Computed values

crystal & space group & case & functional & remark & O 1s BE shift referenced to the same crystallographic site in the pristine host [eV] & O 1s XPS chemical shift vs. the mean of all oxygen sites in the defect-free crystal [eV] & initial-state component of the oxygen 1s XPS chemical shift, referenced to the same crystallographic site in the defect-free host [eV] & screening contribution to the O 1s binding-energy shift with respect to the corresponding site in the pristine crystal [eV] \\
\hline
monoclinic InGaZnO₄ & No. 10 & W_In-N_O, Ga and Zn ordered in rows, charge +2, on the In site with 6 O at 2.17 to 2.23 Å and the O site with 1 Ga at 1.94 Å and 3 In at 2.21 to 2.23 Å, atom: O with 1 W at 1.96 Å, 1 Zn at 2.09 Å and 2 In at 2.27 to 2.31 Å, 2.0 Å from the defect & r²SCAN ΔSCF & such values missed their lab check & 1.21 & 0.98 & 1.38 & -0.17 \\